First-principles data

formula & case & theory & remark & Hirshfeld charge of the rhodium atom in the product [e] \\
\hline
gas-phase oxidative addition of SiHCl3 to RhCl(PF3) to form RhH(SiCl3)Cl(PF3) & - & ωB97X-D3(BJ) & - & 0.21 \\
gas-phase oxidative addition of N2H4 to Rh(CH2CHCH2)(CO) to form Rh(CH2CHCH2)(NH2)2(CO) & - & ωB97X-D3(BJ) & a species has a lower, rearranged form & 0.40 \\
Rh(hfac)(CO) + CH4 → RhH(hfac)(CH3)(CO) (gas phase, oxidative addition) & hfac: hexafluoroacetylacetonate & ωB97X-D3(BJ) & a species has a lower, rearranged form & 0.43 \\